Computed values

compound  space group  case  method  remark  result  observed
tetragonal SnTa₈  I4/mmm, #139  (110) surface, film 20.8 angstroms in thickness  r2SCAN+SOC  -  work function 4.9 eV  -
tetragonal AgPd₁₄Cr  P4/mmm, #123  neutral Pd monovacancy (site 4 of 5), 32-atom simulation cell  DFT-r2SCAN  -  density of states within about 0.4 eV of the Fermi level 1.221 states/eV per atom; spin polarisation near the Fermi level 26.70 %; net spin moment of the cell 2.874 μB; largest spin moment on one atom 3.375 μB  -
orthorhombic silver indium selenide  Pna2₁, #33  (100) surface, film 14.6 angstroms in thickness  optB88-vdW  -  ionization energy 5.7 eV  -
Sc8Te  P-62m  (10-10) surface, 21.7 Å film  DFT-PBEsol  -  surface energy 1.4 J/m2  -
orthorhombic V₃C  Cmcm, #63  Si-for-C substitution, 1/6 substitution  DFT-r2SCAN  -  density of states within about 0.4 eV of the Fermi level 0.569 states/eV per atom  -
Cs2LuAgCl6  Fm-3m  -  DFT-r2SCAN  -  lattice constant a 10.63 Å  a = 10.626 Å (elpasolite (cubic K2NaAlF6 type), powder X-ray diffraction)
Fe2Pt2PdMn3  C2/m  -  DFT-r2SCAN  doubtful: it relaxed to a cell whose proportions differ from the given one's by over 8%  density of states within about 0.4 eV of the Fermi level 0.528 states/eV per atom; spin polarisation near the Fermi level -51.94 %; largest spin moment on one atom 4.050 μB  -
monoclinic ordered Hf₀.₅Zr₀.₅Se₀.₂₅S₀.₇₅Te  Cm, #8  -  SevenNet-0 (machine-learned potential)  doubtful: it includes the strain energy of another functional's geometry  energy of mixing from HfZrSe2Te2 and HfZrS2Te2 in the P-3m1 structure -0.468 meV/atom  -
monoclinic Ni₂CoSe₄  C2/m, #12  (010) surface, film 9.0 angstroms in thickness  MACE-MPA-0 (machine-learned potential)  -  surface energy 0.5 J/m2  -
tetragonal Ga₂CuLiSe₄  I4̄2m, #121  -  DFT-PBEsol  -  bulk modulus 55 GPa  -
monoclinic CrSc₂F₈  C2/m, #12  (110) surface, film 5.1 angstroms in thickness  DFT-HSE06  -  electron affinity 2.9 eV  -
tetragonal AlZn  P4/nmm, #129  (100) surface, film 9.8 angstroms in thickness  DFT-HSE06  -  theoretical band gap 0.0 eV  -
cubic FeMnTa₂  Fm3̄m, #225  -  DFT-r2SCAN  -  net magnetic moment 0.3 μB/atom  -
triclinic SbTeS  P1̄, #2  -  SOGGA  -  volume 27 Å³/atom  -
Rh₅V  -  thin (010)-oriented layer, thickness ~11 Å, Pd replacing the outermost Rh atoms  DFT-r2SCAN  -  work function 4.6 eV  -
monoclinic LaBaF₅  C2/c, #15  neutral F monovacancy (3-fold site), 28-atom simulation cell  optB88-vdW  -  net spin moment of the cell 1 μB; largest spin moment on one atom 0.268 μB  -